Calculated properties

We ran r²SCAN on cubic TaIrCuAl (space group F-43m) and found that its mean Bader basin volume (Ta) is 13.1 Å³, its mean Bader basin volume (Ir) is 25.8 Å³, its mean Bader basin volume (Cu) is 13.1 Å³ and its mean Bader basin volume (Al) is 6.3 Å³.

We ran r²SCAN on NaGeTaO5 (space group C2/c) and found that its elastic constant (C46) is 15.2 GPa.

When monoclinic La2PdSn2 (space group C2/m) is calculated with r²SCAN, the nearest neighbours (Pd–Sn) is 2.74 Å and the nearest neighbours (La–Sn) is 3.30 Å.

We ran r²SCAN on Fe5Ni2Ir (space group I4/mmm) and found that its states at the Fermi level is 0.77 per eV per atom.